Calculated properties

r2SCAN+U gives Sr16V12O39 [P-1] a volumetric mass density of 5.23 g/cm^3 and a decomposition energy (negative if stable) of -1 meV per atom.